{"compound": "SiO2 on Si0.75Ge0.25(001) strained to Si", "system": "Si dangling bond (backed by two Si and one Ge, a model of the Pb1 centre) near the interface, 1.0 Å into the Si0.75Ge0.25 from interface 1, total charge +1, reaction: Si-H → bare Si + H in a nearby bond", "method": "r²SCAN", "remark": "one path at one site in one model; the same calculation in HSE06 missed its lab check", "energy of the transition state relative to the neutral passivated site alone and a hole at the valence edge of Si0.75Ge0.25 [eV]": 2.61, "energy of the final state relative to the neutral passivated site alone and a hole at the valence edge of Si0.75Ge0.25 [eV]": 2.04}